Relaxed structures from a DFT study of these cases:
- a layer of atomic N on the Al-terminated Al3Ti(110) surface; 5.7 N atoms/nm²
- subsurface interstitial N under the Al-terminated Al3Ti(110) surface
- inward diffusion of N at the Al-terminated Al3Ti(110) surface
- outward diffusion of N at the Al-terminated Al3Ti(110) surface
- the transition state for diffusion of N into the Al-terminated Al3Ti(110) surface

They can include metastable forms, forms that only their symmetry keeps from distorting, and reference structures, such as a clean host or a free molecule. Many lattices were held, and may come from another functional. Learned potentials proposed many of the starting structures, and made any amorphous part.

A slab (42 Al, 4 N and 12 Ti atoms), relaxed in rev-vdW-DF2 with the first 18 atoms held:
58
Lattice="9.1961 0 0 -4.0263 7.6053 0 0 0 24.3" pbc="T T F"
Al 4.598 0 5.5
Al 6.992 1.268 5.5
Al 0.191 2.535 5.5
Al 2.585 3.803 5.5
Al 4.979 5.07 5.5
Al -1.823 6.338 5.5
Ti 0 0 6.854
Al 2.394 1.268 6.854
Ti 4.789 2.535 6.854
Al -2.013 3.803 6.854
Ti 0.381 5.07 6.854
Al 2.776 6.338 6.854
Al 4.598 0 8.209
Al 6.992 1.268 8.209
Al 0.191 2.535 8.209
Al 2.585 3.803 8.209
Al 4.979 5.07 8.209
Al -1.823 6.338 8.209
Al 0.384 5.066 9.549
Ti 2.392 1.265 9.634
Al 4.791 2.532 9.561
Ti 2.775 6.335 9.621
Al -4.024 7.601 9.576
Ti -2.01 3.804 9.674
Al 4.591 0.004 10.924
Al 6.99 1.278 10.941
Al 0.192 2.538 10.939
Al 2.589 3.792 10.934
Al 4.987 5.063 10.948
Al -1.816 6.339 10.941
Ti 4.777 2.527 12.236
Ti 0.403 5.09 12.199
Al 2.395 1.263 12.349
Al 2.774 6.344 12.289
Ti 5.16 7.598 12.274
Al -1.997 3.804 12.458
Al 4.583 0.024 13.637
Al 2.591 3.803 13.631
Al 6.95 1.248 13.676
Al 0.194 2.501 13.65
Al 4.94 5.056 13.694
Al -1.848 6.355 13.668
Al 0.056 4.903 14.851
Al 4.814 2.552 14.991
Ti 2.677 6.31 14.995
Al 5.1 7.604 15.012
Ti 2.351 1.361 15.279
Ti 7.008 3.784 15.983
N 1.152 5.539 16.236
Al 0.155 2.336 16.418
Al 6.842 0.981 16.495
Al 4.677 5.233 16.456
Al -1.935 6.62 16.508
Al 0.579 7.357 16.487
Al 2.381 4.223 16.716
N 1.926 2.473 16.808
N 6.382 5.155 17.12
N 7.709 2.455 17.15

A slab (42 Al, 4 N and 12 Ti atoms), relaxed in rev-vdW-DF2 with the first 18 atoms held:
58
Lattice="9.1961 0 0 -4.0263 7.6053 0 0 0 24.3" pbc="T T F"
Al 4.598 0 5.5
Al 6.992 1.268 5.5
Al 0.191 2.535 5.5
Al 2.585 3.803 5.5
Al 4.979 5.07 5.5
Al -1.823 6.338 5.5
Ti 0 0 6.854
Al 2.394 1.268 6.854
Ti 4.789 2.535 6.854
Al -2.013 3.803 6.854
Ti 0.381 5.07 6.854
Al 2.776 6.338 6.854
Al 4.598 0 8.209
Al 6.992 1.268 8.209
Al 0.191 2.535 8.209
Al 2.585 3.803 8.209
Al 4.979 5.07 8.209
Al -1.823 6.338 8.209
Ti 2.395 1.264 9.635
Al 4.794 2.532 9.585
Ti -2.01 3.801 9.641
Al 0.38 5.066 9.562
Ti 2.778 6.331 9.602
Al -4.022 7.601 9.565
Al 4.599 0.012 10.948
Al 6.989 1.277 10.94
Al 0.187 2.534 10.939
Al 2.587 3.797 10.915
Al 4.989 5.061 10.944
Al -1.821 6.336 10.933
Al 2.77 6.335 12.246
Al 2.408 1.266 12.331
Ti 4.811 2.523 12.338
Ti 0.391 5.08 12.257
Ti 5.153 7.596 12.257
Al -2.006 3.799 12.358
Al 7.005 1.273 13.644
Al 0.202 2.539 13.643
Al 2.584 3.821 13.593
Al 4.967 5.036 13.649
Al -1.793 6.312 13.619
Al 0.607 7.599 13.69
Al 0.104 0.018 14.933
Ti 2.856 6.308 14.933
Ti 2.364 1.352 15.143
Al 0.47 5.066 15.077
Ti -1.993 3.958 15.23
Al 5.021 2.233 15.426
Al 2.757 3.863 16.296
Al -1.737 6.488 16.336
Al 0.127 2.68 16.43
N 4.116 7.047 16.368
Al 0.611 7.41 16.466
N 1.909 2.279 16.718
N 6.545 4.934 16.742
Al 4.763 5.291 16.689
Al 7.334 1.098 16.804
N 5.549 1.289 16.997

A slab (42 Al, 4 N and 12 Ti atoms), relaxed in rev-vdW-DF2 with the first 18 atoms held:
58
Lattice="9.1961 0 0 -4.0263 7.6053 0 0 0 24.3" pbc="T T F"
Al 4.598 0 5.5
Al 6.992 1.268 5.5
Al 0.191 2.535 5.5
Al 2.585 3.803 5.5
Al 4.979 5.07 5.5
Al -1.823 6.338 5.5
Ti 0 0 6.854
Al 2.394 1.268 6.854
Ti 4.789 2.535 6.854
Al -2.013 3.803 6.854
Ti 0.381 5.07 6.854
Al 2.776 6.338 6.854
Al 4.598 0 8.209
Al 6.992 1.268 8.209
Al 0.191 2.535 8.209
Al 2.585 3.803 8.209
Al 4.979 5.07 8.209
Al -1.823 6.338 8.209
Ti 2.393 1.267 9.633
Al 4.79 2.533 9.573
Ti -2.011 3.803 9.633
Al 0.386 5.066 9.558
Al 5.171 7.599 9.558
Ti 2.776 6.338 9.656
Al 6.994 1.266 10.937
Al 0.19 2.535 10.93
Al 2.581 3.809 10.94
Al 4.978 5.078 10.94
Al -1.821 6.339 10.93
Al 0.574 7.603 10.937
Ti 0.011 0.009 12.225
Ti 0.37 5.067 12.225
Al 2.392 1.272 12.335
Ti 4.784 2.547 12.259
Al -2.013 3.808 12.336
Al 2.777 6.339 12.422
Al 0.183 2.538 13.633
Al -1.818 6.347 13.633
Al 6.992 1.262 13.661
Al 2.558 3.821 13.677
Al 4.981 5.104 13.676
Al 0.579 7.604 13.66
Al 4.762 2.589 14.967
Al 0.489 5.161 15.007
Al 5.037 7.568 15.007
Ti 2.286 1.327 15.191
Ti -1.999 3.927 15.192
Ti 2.734 6.418 16.05
Al 4.387 0.166 16.423
Al 6.976 1.538 16.424
Al 0.044 2.687 16.393
Al -1.864 6.547 16.394
Al 2.646 3.686 16.481
Al 5.044 4.957 16.48
N 1.726 2.174 16.845
N -2.385 4.867 16.845
N 6.048 0.158 17.164
N 3.425 5.114 17.264

A slab (42 Al, 4 N and 12 Ti atoms), relaxed in rev-vdW-DF2 with the first 18 atoms held:
58
Lattice="9.1961 0 0 -4.0263 7.6053 0 0 0 24.3" pbc="T T F"
Al 4.598 0 5.5
Al 6.992 1.268 5.5
Al 0.191 2.535 5.5
Al 2.585 3.803 5.5
Al 4.979 5.07 5.5
Al -1.823 6.338 5.5
Ti 0 0 6.854
Al 2.394 1.268 6.854
Ti 4.789 2.535 6.854
Al -2.013 3.803 6.854
Ti 0.381 5.07 6.854
Al 2.776 6.338 6.854
Al 4.598 0 8.209
Al 6.992 1.268 8.209
Al 0.191 2.535 8.209
Al 2.585 3.803 8.209
Al 4.979 5.07 8.209
Al -1.823 6.338 8.209
Al 4.786 2.534 9.543
Ti -2.011 3.804 9.647
Al 0.386 5.066 9.574
Ti 2.783 6.336 9.613
Al -4.019 7.604 9.571
Ti 2.396 1.266 9.654
Al 4.596 0.007 10.924
Al 6.995 1.269 10.919
Al 2.587 3.794 10.938
Al 4.984 5.072 10.928
Al 0.198 2.533 10.95
Al -1.816 6.344 10.956
Ti 4.8 2.537 12.19
Ti 9.183 -0.001 12.266
Ti 0.411 5.084 12.282
Al 2.784 6.34 12.277
Al 2.409 1.257 12.425
Al -2.006 3.808 12.36
Al 6.969 1.245 13.641
Al 2.602 3.796 13.649
Al 4.937 5.068 13.64
Al 0.585 7.602 13.612
Al 0.206 2.482 13.671
Al -1.87 6.35 13.697
Al 4.697 2.41 14.915
Al 0.226 4.963 14.962
Ti 2.719 6.303 14.974
Al 9.144 0.004 15.129
Ti 7.01 3.816 15.228
Ti 2.324 1.325 15.896
Al 6.848 1.232 16.321
Al -0.126 2.517 16.429
Al 4.722 4.979 16.383
N 1.317 5.626 16.353
Al -1.964 6.304 16.446
N 6.486 4.698 16.83
Al 0.831 7.376 16.797
Al 2.393 4.218 16.913
N 3.096 0.031 17.092
N 1.578 2.615 17.078

A slab (42 Al, 4 N and 12 Ti atoms), relaxed in rev-vdW-DF2 with the first 18 atoms held:
58
Lattice="9.1961 0 0 -4.0263 7.6053 0 0 0 24.3" pbc="T T F"
Al 4.598 0 5.5
Al 6.992 1.268 5.5
Al 0.191 2.535 5.5
Al 2.585 3.803 5.5
Al 4.979 5.07 5.5
Al -1.823 6.338 5.5
Ti 0 0 6.854
Al 2.394 1.268 6.854
Ti 4.789 2.535 6.854
Al -2.013 3.803 6.854
Ti 0.381 5.07 6.854
Al 2.776 6.338 6.854
Al 4.598 0 8.209
Al 6.992 1.268 8.209
Al 0.191 2.535 8.209
Al 2.585 3.803 8.209
Al 4.979 5.07 8.209
Al -1.823 6.338 8.209
Ti 2.393 1.259 9.633
Al 4.79 2.531 9.569
Ti -2.01 3.805 9.65
Al 0.386 5.068 9.572
Ti 2.781 6.34 9.612
Al -4.02 7.604 9.558
Al 4.6 0.012 10.938
Al 6.99 1.274 10.931
Al 0.2 2.531 10.938
Al 2.589 3.787 10.922
Al 4.986 5.072 10.938
Al -1.813 6.342 10.944
Ti 0.004 0.005 12.237
Ti 4.794 2.545 12.275
Ti 0.408 5.084 12.276
Al 2.807 6.324 12.256
Al 2.412 1.239 12.357
Al -1.984 3.787 12.362
Al 0.201 2.479 13.635
Al 2.596 3.745 13.577
Al 4.582 0.013 13.672
Al 6.992 1.236 13.659
Al 4.983 5.058 13.707
Al -1.82 6.319 13.663
Ti 2.729 6.252 14.941
Al 4.834 2.391 15.046
Al 0.336 4.862 14.981
Al 5.179 7.574 15.095
Ti 7.147 3.825 15.236
Ti 2.318 1.342 15.327
N 4.495 5.844 15.469
N 1.503 5.498 16.341
Al 6.897 1.161 16.384
Al -0.035 2.34 16.378
Al -1.753 6.428 16.436
Al 0.77 7.296 16.684
N 1.749 2.382 16.83
Al 4.96 4.591 16.788
N -2.416 4.768 16.859
Al 2.52 4.017 16.993

A slab (42 Al, 4 N and 12 Ti atoms), relaxed in rev-vdW-DF2 with the first 18 atoms held:
58
Lattice="9.1961 0 0 -4.0263 7.6053 0 0 0 24.3" pbc="T T F"
Al 4.598 0 5.5
Al 6.992 1.268 5.5
Al 0.191 2.535 5.5
Al 2.585 3.803 5.5
Al 4.979 5.07 5.5
Al -1.823 6.338 5.5
Ti 0 0 6.854
Al 2.394 1.268 6.854
Ti 4.789 2.535 6.854
Al -2.013 3.803 6.854
Ti 0.381 5.07 6.854
Al 2.776 6.338 6.854
Al 4.598 0 8.209
Al 6.992 1.268 8.209
Al 0.191 2.535 8.209
Al 2.585 3.803 8.209
Al 4.979 5.07 8.209
Al -1.823 6.338 8.209
Al 4.79 2.527 9.554
Ti -2.01 3.797 9.643
Al 0.382 5.063 9.57
Ti 2.775 6.335 9.606
Al -4.02 7.599 9.583
Ti 2.397 1.261 9.651
Al 4.59 0.004 10.93
Al 6.994 1.273 10.917
Al 0.205 2.527 10.943
Al 2.595 3.799 10.918
Al 4.974 5.063 10.917
Al -1.827 6.33 10.949
Ti 4.789 2.528 12.237
Al 2.779 6.344 12.244
Al -1.992 3.788 12.343
Ti 0.426 5.069 12.285
Ti 5.146 7.567 12.329
Al 2.396 1.228 12.375
Al 4.601 0.048 13.643
Al 6.963 1.282 13.631
Al 0.179 2.495 13.63
Al 2.578 3.791 13.605
Al 4.975 5.081 13.615
Al -1.803 6.336 13.65
Ti 2.757 6.338 14.929
Al 4.712 2.623 15.013
Al 0.272 5.007 14.966
N 3.735 4.429 15.116
Al 9.109 0.056 15.176
Ti 7.116 3.893 15.195
Ti 2.294 1.329 15.309
Al 6.835 1.342 16.327
Al -0.017 2.548 16.344
N 1.366 5.695 16.341
Al -1.87 6.517 16.374
Al 0.673 7.488 16.455
N 1.812 2.595 16.661
N 6.493 4.909 16.68
Al 4.699 5.25 16.736
Al 2.451 4.292 16.971

A slab (42 Al, 4 N and 12 Ti atoms), relaxed in rev-vdW-DF2 with the first 18 atoms held:
58
Lattice="9.1961 0 0 -4.0263 7.6053 0 0 0 24.3" pbc="T T F"
Al 4.598 0 5.5
Al 6.992 1.268 5.5
Al 0.191 2.535 5.5
Al 2.585 3.803 5.5
Al 4.979 5.07 5.5
Al -1.823 6.338 5.5
Ti 0 0 6.854
Al 2.394 1.268 6.854
Ti 4.789 2.535 6.854
Al -2.013 3.803 6.854
Ti 0.381 5.07 6.854
Al 2.776 6.338 6.854
Al 4.598 0 8.209
Al 6.992 1.268 8.209
Al 0.191 2.535 8.209
Al 2.585 3.803 8.209
Al 4.979 5.07 8.209
Al -1.823 6.338 8.209
Al 4.786 2.54 9.547
Ti 2.398 1.265 9.636
Ti 7.179 3.801 9.648
Al 0.384 5.065 9.574
Ti 2.779 6.336 9.617
Al -4.02 7.601 9.578
Al 4.601 0.01 10.909
Al 7.003 1.269 10.925
Al 0.2 2.532 10.941
Al 2.593 3.786 10.929
Al -1.816 6.345 10.946
Al 4.981 5.075 10.95
Ti 4.805 2.538 12.206
Ti 0.01 0.017 12.298
Ti 0.419 5.052 12.285
Al 2.795 6.341 12.297
Al 2.411 1.285 12.387
Al 7.173 3.807 12.375
Al 6.973 1.233 13.626
Al 0.573 7.582 13.585
Al 0.164 2.476 13.689
Al 2.609 3.778 13.67
Al 4.903 5.109 13.669
Al -1.879 6.356 13.669
Al 4.563 2.3 14.91
Al 0.098 4.955 14.92
Ti 2.682 6.361 15.03
Al 9.137 0.104 15.214
Ti 6.886 3.811 15.268
N 2.848 2.916 15.407
Al 6.661 1.219 16.296
N 1.255 5.561 16.26
Ti 2.087 1.45 16.392
Al -1.969 6.356 16.432
Al -0.34 2.616 16.64
Al 4.607 5.213 16.561
Al 0.541 7.32 16.586
N 6.361 4.761 16.804
Al 2.269 4.109 16.866
N 1.273 2.661 17.555

A slab (42 Al, 4 N and 12 Ti atoms), relaxed in rev-vdW-DF2 with the first 18 atoms held:
58
Lattice="9.1961 0 0 -4.0263 7.6053 0 0 0 24.3" pbc="T T F"
Al 4.598 0 5.5
Al 6.992 1.268 5.5
Al 0.191 2.535 5.5
Al 2.585 3.803 5.5
Al 4.979 5.07 5.5
Al -1.823 6.338 5.5
Ti 0 0 6.854
Al 2.394 1.268 6.854
Ti 4.789 2.535 6.854
Al -2.013 3.803 6.854
Ti 0.381 5.07 6.854
Al 2.776 6.338 6.854
Al 4.598 0 8.209
Al 6.992 1.268 8.209
Al 0.191 2.535 8.209
Al 2.585 3.803 8.209
Al 4.979 5.07 8.209
Al -1.823 6.338 8.209
Al 0.372 5.074 9.549
Ti 2.394 1.263 9.628
Al 4.796 2.535 9.561
Ti 2.767 6.33 9.593
Al -4.019 7.592 9.584
Ti -2.01 3.81 9.667
Al 4.614 0.044 10.936
Al 6.996 1.29 10.911
Al 0.188 2.536 10.939
Al 2.608 3.765 10.902
Al 5.016 5.065 10.952
Al -1.804 6.338 10.968
Al 2.886 6.302 12.181
Ti 0.03 0.009 12.313
Ti 4.789 2.548 12.259
Ti 0.453 5.116 12.273
Al 2.405 1.256 12.357
Al -2.009 3.847 12.451
Al 6.924 1.246 13.578
Al 0.143 2.508 13.644
Al 2.569 3.746 13.579
Al 4.918 5.086 13.718
Al -1.768 6.341 13.799
N 0.342 6.192 13.893
Al 4.469 0.449 14.062
Ti 2.428 6.293 14.823
Al 4.913 7.554 15.124
Al 4.5 2.79 15.204
Al 0.11 4.808 15.178
Ti 2.072 1.437 15.29
Ti 6.907 3.873 15.457
Al 6.491 1.172 16.258
N 1.44 5.417 16.352
Al -0.243 2.379 16.461
Al 4.674 5.152 16.609
Al -1.823 6.574 16.552
Al 2.485 3.929 16.804
N 1.552 2.36 16.886
N 6.476 4.999 16.913
Al 0.763 7.016 17.146

A slab (42 Al, 4 N and 12 Ti atoms), relaxed in rev-vdW-DF2 with the first 18 atoms held:
58
Lattice="9.1961 0 0 -4.0263 7.6053 0 0 0 24.3" pbc="T T F"
Al 4.598 0 5.5
Al 6.992 1.268 5.5
Al 0.191 2.535 5.5
Al 2.585 3.803 5.5
Al 4.979 5.07 5.5
Al -1.823 6.338 5.5
Ti 0 0 6.854
Al 2.394 1.268 6.854
Ti 4.789 2.535 6.854
Al -2.013 3.803 6.854
Ti 0.381 5.07 6.854
Al 2.776 6.338 6.854
Al 4.598 0 8.209
Al 6.992 1.268 8.209
Al 0.191 2.535 8.209
Al 2.585 3.803 8.209
Al 4.979 5.07 8.209
Al -1.823 6.338 8.209
Al -4.016 7.594 9.543
Al 4.76 2.541 9.56
Ti -2.015 3.81 9.624
Al 0.393 5.094 9.561
Ti 2.802 6.359 9.638
Ti 2.363 1.261 9.668
Al 4.604 0 10.937
Al 6.958 1.309 10.928
Al 0.179 2.585 10.932
Al 4.987 5.025 10.916
Al -1.788 6.316 10.922
Al 2.584 3.782 10.953
Ti 5.192 7.549 12.245
Ti 4.763 2.518 12.259
Ti 0.415 5.095 12.269
Al 2.791 6.302 12.283
Al 2.437 1.224 12.38
N -0.868 1.639 12.43
Al 7.162 3.835 12.352
Al 4.62 0.013 13.634
Al 2.622 3.802 13.635
Al 6.905 1.299 13.735
Al 0.212 2.619 13.72
Al 4.963 5.051 13.691
Al -1.823 6.329 13.696
Al 0.257 5.053 14.953
Ti 2.753 6.336 14.979
Al 4.77 2.534 15.071
Al 5.127 7.565 15.182
Ti 2.304 1.377 15.333
Ti 7.077 3.925 15.264
Al 6.934 1.237 16.402
Al -0.067 2.502 16.41
Al 4.831 5.024 16.428
N 1.359 5.664 16.355
Al -1.836 6.543 16.477
Al 0.7 7.482 16.511
Al 2.463 4.186 16.742
N 1.739 2.515 16.772
N -2.566 4.906 16.847

A slab (42 Al, 4 N and 12 Ti atoms), relaxed in rev-vdW-DF2 with the first 18 atoms held:
58
Lattice="9.1961 0 0 -4.0263 7.6053 0 0 0 24.3" pbc="T T F"
Al 4.598 0 5.5
Al 6.992 1.268 5.5
Al 0.191 2.535 5.5
Al 2.585 3.803 5.5
Al 4.979 5.07 5.5
Al -1.823 6.338 5.5
Ti 0 0 6.854
Al 2.394 1.268 6.854
Ti 4.789 2.535 6.854
Al -2.013 3.803 6.854
Ti 0.381 5.07 6.854
Al 2.776 6.338 6.854
Al 4.598 0 8.209
Al 6.992 1.268 8.209
Al 0.191 2.535 8.209
Al 2.585 3.803 8.209
Al 4.979 5.07 8.209
Al -1.823 6.338 8.209
Al 0.383 5.069 9.524
Ti 2.388 1.268 9.628
Al 4.79 2.534 9.565
Ti 2.769 6.326 9.638
Al 5.168 7.598 9.58
Ti -1.999 3.804 9.652
Al 4.58 0.032 10.901
Al 6.993 1.27 10.937
Al 0.193 2.527 10.936
Al 2.589 3.782 10.939
Al 5.004 5.056 10.939
Al -1.822 6.349 10.942
Ti 0.367 5.087 12.195
Ti -0.003 0.015 12.298
Al 2.412 1.232 12.332
Ti 4.804 2.497 12.26
Al 2.837 6.324 12.267
Al 7.181 3.799 12.369
N 1.483 5.957 13.635
Al 4.567 0.144 13.75
Al 7.031 1.322 13.68
Al 0.251 2.535 13.662
Al 2.728 3.677 13.684
Al 5.002 5.082 13.684
Al -1.843 6.369 13.668
Al 0.403 4.946 14.991
Ti 2.839 6.357 15.049
Al 4.879 2.528 15.107
Al 0.029 0.009 15.152
Ti -2.013 3.922 15.232
Ti 2.362 1.42 15.31
Al 6.958 1.242 16.4
Al 0.036 2.476 16.442
Al 4.952 5.032 16.446
N 1.496 5.57 16.388
Al -1.698 6.59 16.491
Al 2.616 4.084 16.752
N -2.429 4.937 16.785
Al 0.822 7.35 16.777
N 1.834 2.438 16.864

A slab (42 Al, 4 N and 12 Ti atoms), relaxed in rev-vdW-DF2 with the first 18 atoms held:
58
Lattice="9.1961 0 0 -4.0263 7.6053 0 0 0 24.3" pbc="T T F"
Al 4.598 0 5.5
Al 6.992 1.268 5.5
Al 0.191 2.535 5.5
Al 2.585 3.803 5.5
Al 4.979 5.07 5.5
Al -1.823 6.338 5.5
Ti 0 0 6.854
Al 2.394 1.268 6.854
Ti 4.789 2.535 6.854
Al -2.013 3.803 6.854
Ti 0.381 5.07 6.854
Al 2.776 6.338 6.854
Al 4.598 0 8.209
Al 6.992 1.268 8.209
Al 0.191 2.535 8.209
Al 2.585 3.803 8.209
Al 4.979 5.07 8.209
Al -1.823 6.338 8.209
Al 4.783 2.53 9.547
Ti 7.172 3.793 9.647
Al 0.378 5.062 9.57
Ti 2.776 6.344 9.605
Al -4.018 7.603 9.572
Ti 2.4 1.264 9.662
Al 4.59 0.006 10.923
Al 6.99 1.274 10.923
Al 0.19 2.53 10.941
Al 2.575 3.822 10.902
Al 4.972 5.066 10.929
Al -1.825 6.313 10.935
Al 2.793 6.351 12.247
Ti 9.183 0.006 12.279
Ti 4.746 2.53 12.263
Ti 0.412 5.048 12.279
Al 2.374 1.191 12.368
Al 7.17 3.796 12.358
Al 0.117 2.5 13.648
Al 2.561 3.905 13.623
Al 4.957 5.121 13.631
Al 0.613 7.488 13.623
Al 6.955 1.226 13.665
Al -1.847 6.308 13.678
N 3.416 2.101 13.8
Al 0.219 4.938 14.968
Ti 2.701 6.279 14.971
Al 5.065 7.563 15.132
Al 4.819 2.341 15.151
Ti 7.03 3.858 15.229
Ti 2.261 1.341 15.363
Al 4.732 4.916 16.348
Al 6.922 1.126 16.435
Al -0.084 2.464 16.389
N 1.283 5.641 16.357
Al -1.913 6.462 16.449
Al 0.622 7.441 16.558
N 1.71 2.519 16.799
N 6.527 4.828 16.789
Al 2.386 4.207 16.851

A slab (42 Al, 4 N and 12 Ti atoms), relaxed in rev-vdW-DF2 with the first 18 atoms held:
58
Lattice="9.1961 0 0 -4.0263 7.6053 0 0 0 24.3" pbc="T T F"
Al 4.598 0 5.5
Al 6.992 1.268 5.5
Al 0.191 2.535 5.5
Al 2.585 3.803 5.5
Al 4.979 5.07 5.5
Al -1.823 6.338 5.5
Ti 0 0 6.854
Al 2.394 1.268 6.854
Ti 4.789 2.535 6.854
Al -2.013 3.803 6.854
Ti 0.381 5.07 6.854
Al 2.776 6.338 6.854
Al 4.598 0 8.209
Al 6.992 1.268 8.209
Al 0.191 2.535 8.209
Al 2.585 3.803 8.209
Al 4.979 5.07 8.209
Al -1.823 6.338 8.209
Ti 2.393 1.258 9.631
Al 4.789 2.531 9.566
Al 0.386 5.067 9.573
Ti 2.781 6.339 9.612
Al -4.021 7.603 9.558
Ti -2.011 3.805 9.65
Al 4.599 0.01 10.94
Al 6.99 1.274 10.929
Al 0.2 2.53 10.94
Al 2.59 3.785 10.922
Al 4.984 5.072 10.939
Al -1.815 6.341 10.944
Ti 0 0.003 12.238
Ti 4.794 2.541 12.265
Ti 0.408 5.084 12.278
Al 2.804 6.324 12.254
Al 2.411 1.235 12.354
Al -1.982 3.786 12.363
Al 0.197 2.473 13.637
Al 2.595 3.733 13.578
Al 4.576 0.009 13.691
Al 6.985 1.232 13.656
Al 4.978 5.054 13.708
Al -1.822 6.316 13.664
Ti 2.725 6.236 14.939
Al 4.812 2.406 15.036
Al 0.333 4.845 14.983
Al 5.18 7.564 15.093
Ti 7.141 3.816 15.238
Ti 2.307 1.338 15.312
N 4.496 5.842 15.471
N 1.513 5.465 16.336
Al 6.875 1.15 16.37
Al -0.04 2.315 16.383
Al -1.735 6.417 16.435
Al 0.784 7.25 16.718
N 1.744 2.351 16.837
Al 4.961 4.596 16.8
N -2.415 4.763 16.858
Al 2.531 3.978 16.972

A slab (42 Al, 4 N and 12 Ti atoms), relaxed in rev-vdW-DF2 with the first 18 atoms held:
58
Lattice="9.1961 0 0 -4.0263 7.6053 0 0 0 24.3" pbc="T T F"
Al 4.598 0 5.5
Al 6.992 1.268 5.5
Al 0.191 2.535 5.5
Al 2.585 3.803 5.5
Al 4.979 5.07 5.5
Al -1.823 6.338 5.5
Ti 0 0 6.854
Al 2.394 1.268 6.854
Ti 4.789 2.535 6.854
Al -2.013 3.803 6.854
Ti 0.381 5.07 6.854
Al 2.776 6.338 6.854
Al 4.598 0 8.209
Al 6.992 1.268 8.209
Al 0.191 2.535 8.209
Al 2.585 3.803 8.209
Al 4.979 5.07 8.209
Al -1.823 6.338 8.209
Ti 2.39 1.262 9.647
Al 4.788 2.536 9.567
Ti -2.006 3.803 9.647
Al 0.387 5.061 9.567
Ti 2.778 6.333 9.603
Al 5.174 7.595 9.568
Al 4.589 0.012 10.931
Al 6.987 1.281 10.929
Al 0.188 2.531 10.942
Al 2.587 3.791 10.942
Al 4.988 5.062 10.941
Al -1.818 6.337 10.941
Ti 4.792 2.53 12.257
Ti 0.405 5.09 12.258
Al 2.774 6.343 12.251
Ti 5.143 7.596 12.26
Al 2.395 1.257 12.372
Al -2.001 3.795 12.375
Al 6.968 1.279 13.648
Al 0.212 2.526 13.644
Al 4.959 5.04 13.646
Al -1.824 6.316 13.642
Al 4.601 0.028 13.656
Al 2.625 3.804 13.651
Ti 2.768 6.355 14.945
Al 0.129 0.069 14.955
Al 0.251 5.007 14.953
Al 4.852 2.422 15.064
Ti 2.358 1.48 15.352
Ti 7.031 3.952 15.362
N 1.43 5.634 16.286
N 4.114 7.07 16.294
Al -0.03 2.616 16.392
Al -1.752 6.568 16.386
Al 7.034 1.059 16.576
Al 0.73 7.439 16.612
N 1.758 2.516 16.829
N 6.506 5.042 16.828
Al 2.515 4.183 16.861
Al 4.704 5.369 16.895

A slab (42 Al, 4 N and 12 Ti atoms), relaxed in rev-vdW-DF2 with the first 18 atoms held:
58
Lattice="9.1961 0 0 -4.0263 7.6053 0 0 0 24.3" pbc="T T F"
Al 4.598 0 5.5
Al 6.992 1.268 5.5
Al 0.191 2.535 5.5
Al 2.585 3.803 5.5
Al 4.979 5.07 5.5
Al -1.823 6.338 5.5
Ti 0 0 6.854
Al 2.394 1.268 6.854
Ti 4.789 2.535 6.854
Al -2.013 3.803 6.854
Ti 0.381 5.07 6.854
Al 2.776 6.338 6.854
Al 4.598 0 8.209
Al 6.992 1.268 8.209
Al 0.191 2.535 8.209
Al 2.585 3.803 8.209
Al 4.979 5.07 8.209
Al -1.823 6.338 8.209
Al -0.001 0.003 9.576
Ti 2.392 1.263 9.636
Al 4.789 2.529 9.552
Ti -2.013 3.804 9.645
Al 0.382 5.07 9.582
Ti 2.777 6.336 9.597
Al 4.605 0.006 10.936
Al 6.982 1.27 10.943
Al 0.179 2.536 10.945
Al 2.584 3.789 10.914
Al 4.987 5.068 10.928
Al -1.817 6.35 10.953
Ti 4.786 2.525 12.224
Al 2.784 6.33 12.226
Ti 9.144 0.001 12.3
Al 2.362 1.27 12.345
Ti 0.414 5.11 12.318
Al -2.01 3.839 12.355
Al 0.175 2.499 13.634
Al 2.594 3.751 13.567
Al 4.997 5.054 13.627
Al 4.553 0.059 13.679
Al 6.944 1.301 13.705
Al -1.816 6.355 13.656
Ti 2.796 6.249 14.905
Al 4.697 2.667 14.995
Al 0.371 4.884 15.04
N 5.887 0.331 15.114
Al 5.193 7.497 15.098
Ti -2.069 3.931 15.223
Ti 2.247 1.424 15.265
Al -0.086 2.388 16.331
N 1.581 5.483 16.384
Al -1.688 6.546 16.399
Al 4.894 5.027 16.5
Al 6.598 1.518 16.625
N 1.703 2.39 16.818
Al 2.613 3.974 16.824
N -2.49 4.937 16.799
Al 0.902 7.217 16.801

A slab (42 Al, 4 N and 12 Ti atoms), relaxed in rev-vdW-DF2 with the first 18 atoms held:
58
Lattice="9.1961 0 0 -4.0263 7.6053 0 0 0 24.3" pbc="T T F"
Al 4.598 0 5.5
Al 6.992 1.268 5.5
Al 0.191 2.535 5.5
Al 2.585 3.803 5.5
Al 4.979 5.07 5.5
Al -1.823 6.338 5.5
Ti 0 0 6.854
Al 2.394 1.268 6.854
Ti 4.789 2.535 6.854
Al -2.013 3.803 6.854
Ti 0.381 5.07 6.854
Al 2.776 6.338 6.854
Al 4.598 0 8.209
Al 6.992 1.268 8.209
Al 0.191 2.535 8.209
Al 2.585 3.803 8.209
Al 4.979 5.07 8.209
Al -1.823 6.338 8.209
Ti 2.394 1.265 9.637
Al 4.788 2.531 9.565
Ti -2.012 3.799 9.648
Al 0.385 5.063 9.57
Ti 2.78 6.337 9.617
Al -4.022 7.604 9.552
Al 4.592 0.011 10.931
Al 6.986 1.276 10.95
Al 0.192 2.538 10.934
Al 2.586 3.8 10.947
Al 4.979 5.072 10.938
Al -1.817 6.34 10.934
Ti 0.004 0.006 12.216
Ti 4.793 2.527 12.252
Ti 0.394 5.088 12.264
Al 2.767 6.38 12.273
Al 2.396 1.272 12.359
Al -2.017 3.812 12.364
Al 4.571 0.025 13.643
Al 0.175 2.521 13.626
Al -1.85 6.324 13.635
Al 2.56 3.787 13.652
Al 4.906 5.059 13.654
Al 6.997 1.25 13.787
Al -3.977 7.531 14.938
Al 4.7 2.462 14.99
Al 0.157 5.063 14.968
Ti 2.638 6.319 14.975
Ti 2.201 1.44 15.346
Ti 6.989 3.933 15.252
N 7.541 0.3 15.587
Al -0.207 2.564 16.368
N 1.329 5.659 16.358
Al -1.925 6.533 16.446
Al 4.722 4.733 16.477
Al 6.582 1.481 16.709
N 1.569 2.464 16.832
Al 2.343 4.124 16.796
N 6.493 4.927 16.835
Al 0.543 7.402 16.781
